Calculated properties

Compound; Space group; Functional; Result
VPd2Se4; C2/m; r²SCAN; "d ln M/d ln V 1.29; bulk modulus (K) 79.4 GPa"
CaIr3B2; P6/mmm; r²SCAN; "reflectance at 450 nm 44 %; reflectance at 550 nm 47 %; reflectance at 633 nm 43 %; reflectance at 650 nm 41 %"
Ir2VNb5; P-4m2; r²SCAN; ρλ product along the least favorable axis 15.0 ×10⁻¹⁶ Ω m²
ZnTh2; I4/mcm; r²SCAN; "shear modulus 31.4 GPa; Young modulus 81.8 GPa; Poisson coefficient 0.31; ρ_calc 10.9 g cm⁻³; bulk modulus (K) 70.0 GPa; universal anisotropy factor A_U 0.28"
MnSbO6P; Pbcn; HSE06; maximum magnitude of the atomic-sphere moment μ(Mn) 4.29 μB
SnV4S8; F-43m; r²SCAN; formation energy from the elements -1.05 eV/atom
ScLi2NaBr6; C2; r²SCAN+rVV10; "mean Bader atomic volume of sodium 9.3 Å^3; mean Bader atomic volume of lithium 3.8 Å^3; mean Bader atomic volume of scandium 10.3 Å^3; mean Bader atomic volume of bromine 38.6 Å^3"
Ga3ZnAu4Sr2; P-4m2; r²SCAN; "real part ε_1 of the complex permittivity for 633 nm light -11; imaginary permittivity ε″ at 633 nm 21"